Simulation summary

crystal  system  theory  remark  electron barrier (interface that the polarization points away from) [eV]  electron barrier (interface that the polarization points toward) [eV]  hole barrier (interface that the polarization points away from) [eV]  hole barrier (interface that the polarization points toward) [eV]
orthorhombic (Pca2_1) HfO2(001) ferroelectric capacitor with Ti(0001) electrodes at zero bias  monodomain layer 8 cation planes thick, abrupt junctions, hcp Ti strained to be commensurate with it, P taken as the difference from cubic fluorite  PBEsol with a finer k-mesh on r2SCAN+rVV10 geometries  the same calculation in HSE06 missed its lab check  0.97  0.71  3.40  3.66
(0001)-oriented wurtzite Al0.67Sc0.33N between short-circuited titanium-terminated TiN(111) electrodes  8 cation planes thick, ordered alloy with zigzag chains of the rarer cation, rock-salt TiN strained to fit the film, abrupt single-domain model, with 1 N added for each outermost cation at its top interface, polarized away from the top interface  PBEsol with a finer k-mesh on r2SCAN+rVV10 geometries  the same calculation in HSE06 missed its lab check; the electrode is strained by up to 5.6%; an electrode reconstructed  1.80  1.34  0.95  1.41
orthorhombic (Pca2_1) Hf0.5Zr0.5O2(001) ferroelectric capacitor with Mo(110) electrodes at zero bias  t = 8 cation layers, ordered alloy, bcc Mo strained to film, monodomain, abrupt interfaces, P = 0 for cubic fluorite, +1/2 N per outermost cation at top interface, P down (away from top)  r2SCAN+rVV10  the same calculation in HSE06 missed its lab check  1.51  1.51  3.11  3.10
orthorhombic (Pca2_1) HfO2(111) ferroelectric capacitor with Ru(0001) electrodes at zero bias  monodomain layer 6 cation planes thick, abrupt junctions, hcp Ru strained to be commensurate with it, P taken as the difference from cubic fluorite  LDA on r2SCAN+rVV10 geometries  the same calculation in HSE06 missed its lab check  1.75  1.93  2.53  2.35
a shorted capacitor of wurtzite Ga0.67Sc0.33N (0001) between Nb-ended NbN(111) electrodes  8 cation planes thick, ordered alloy with zigzag chains of the rarer cation, rock-salt NbN strained to fit the film, abrupt single-domain model  PBEsol with a finer k-mesh on r2SCAN+rVV10 geometries  the same calculation in HSE06 missed its lab check; the electrode is strained by up to 6.2%  1.02  0.85  2.04  2.20
orthorhombic (Pca2_1) Hf0.5Zr0.5O2(111) ferroelectric capacitor with Ru(0001) electrodes at zero bias  6 cation planes thick, ordered alloy, hcp Ru strained to fit the film, abrupt single-domain model, polarization counted from cubic fluorite, with 1/2 O removed and 1/2 F added for each outermost cation at its top interface, polarized away from the top interface  RPBE on r2SCAN+rVV10 geometries  the same calculation in HSE06 missed its lab check  1.41  1.83  2.71  2.29
a shorted capacitor of polar (Pca21) Hf0.5Zr0.5O2 (001) between Ti-ended TiN(111) electrodes  10 cation planes thick, ordered alloy, rock-salt TiN strained to fit the film, abrupt single-domain model, polarization counted from cubic fluorite  HSE06 band edges on the r2SCAN+rVV10 line-up  this method missed its lab check; the film became distorted at an interface  1.27  0.91  4.48  4.84
tetragonal P4mm KNbO3(001) ferroelectric capacitor with Pt(001) electrodes under short-circuit boundary conditions  17 cation planes thick, ending in NbO2, fcc Pt strained to fit the film, abrupt single-domain model  spin-polarized r2SCAN+rVV10 on geometries relaxed without spin  the same calculation in HSE06 missed its lab check; sensitive to the k-mesh; carriers spilled into the film in r2SCAN+rVV10, so barriers and fields reflect a pinned band edge, not the interface  0.06  -0.48  1.92  2.46
a shorted capacitor of tetragonal (P4mm) BaTiO3 (001) between Ir(001) electrodes  17 cation planes thick, ending in BaO, fcc Ir strained to fit the film, abrupt single-domain model  r2SCAN+rVV10  the same calculation in HSE06 missed its lab check; carriers spilled into the film in r2SCAN+rVV10, so barriers and fields reflect a pinned band edge, not the interface  -0.29  0.80  2.53  1.44
orthorhombic (Pca2_1) Hf0.5Zr0.5O2(001) ferroelectric capacitor with W(110) electrodes at zero bias  8 cation planes thick, ordered alloy, bcc W strained to fit the film, abrupt single-domain model, polarization counted from cubic fluorite, with Nb in place of all the outermost cations and 1/2 O added for each outermost cation at its top interface, polarized away from the top interface  TASK on r2SCAN+rVV10 geometries  the same calculation in HSE06 missed its lab check  2.07  2.29  3.29  3.07
Hf(0001)/w-AlN(0001)/Hf(0001) junction in short circuit  8 cation planes thick, hcp Hf strained to fit the film, single domain  r2SCAN+rVV10  the same calculation in HSE06 missed its lab check; an interface reacted  2.39  2.80  2.55  2.14
ferroelectric o-phase (Pca21) ZrO2 (001) layer between two grounded N-terminated WN (0001) contacts  single-domain film of 8 cation layers, sharp interfaces, WN (NiAs structure) strained to the film lattice, P relative to cubic fluorite  PBEsol with a finer k-mesh on r2SCAN+rVV10 geometries  the same calculation in HSE06 missed its lab check; the electrode is strained by up to 6.8%; an electrode reconstructed  1.10  2.62  2.78  1.26